First-principles data

Q: What does r2SCAN give for orthorhombic Ba3NiSn4 in Pmmn?
A: The resistivity times mean free path along worst axis is 45.3 ×10⁻¹⁶ Ω m².

Q: What does r2SCAN give for tetragonal V3Fe2 in P4/mmm?
A: The resistivity times mean free path along worst axis is 15.8 ×10⁻¹⁶ Ω m² and the spin polarisation of current is 14 %.

Q: What does r2SCAN give for monoclinic Yb2Pd6In13 in C2/m?
A: The resistivity times mean free path along worst axis is 46.5 ×10⁻¹⁶ Ω m².

Task: estimate the r2SCAN result for rhombohedral La4Mg3Al in R-3m.
Answer: resistivity times mean free path along worst axis 26.3 ×10⁻¹⁶ Ω m²

Task: estimate the r2SCAN result for tetragonal BaAg5Cd in I-4m2.
Answer: resistivity times mean free path along worst axis 20.1 ×10⁻¹⁶ Ω m²

Q: What does r2SCAN give for Hf4AuGa3 in Pmm2?
A: The resistivity times mean free path along worst axis is 46.6 ×10⁻¹⁶ Ω m².

Q: What does r2SCAN give for orthorhombic Mn3B4 in Immm?
A: The resistivity times mean free path along worst axis is 23.8 ×10⁻¹⁶ Ω m² and the spin polarisation of current is 41 %.

Task: estimate the r2SCAN result for monoclinic BaPt3Ge2 in C2/m.
Answer: resistivity times mean free path along worst axis 40.8 ×10⁻¹⁶ Ω m²

Task: estimate the r2SCAN result for tetragonal Zr6FeCu in I4/mmm.
Answer: resistivity times mean free path along worst axis 26.9 ×10⁻¹⁶ Ω m²

Task: estimate the r2SCAN result for tetragonal Mn4NiAl5 in P4/mmm.
Answer: resistivity times mean free path along worst axis 21.4 ×10⁻¹⁶ Ω m²

Q: What does r2SCAN give for tetragonal La2Ir3PtGe4 in P-4m2?
A: The resistivity times mean free path along worst axis is 73.6 ×10⁻¹⁶ Ω m².

Q: What does r2SCAN give for rhombohedral LaNiZn2 in R3m?
A: The resistivity times mean free path along worst axis is 25.8 ×10⁻¹⁶ Ω m².